Computed values

Q: What does HSE06-D3(BJ)//r2SCAN+rVV10 give for the reaction Hf* + F* + CH3COOH(g) → Hf(CH3COO)* + HF(g) at a top Hf atom (originally bonded to 6 F; already out on the surface, 6.3 Å from its lattice site) on fluorinated monoclinic HfO₂(-111) surface at a F coverage of 18.3 nm⁻² (in a rebuilt form of the surface, 1.31 nm² cell) (remark: not checked against measurements; the surface has many rebuilt forms, and lower ones may exist; the surface is metastable, as it has a lower form)?
A: The reaction energy for uptake of the ligand is -0.58 eV.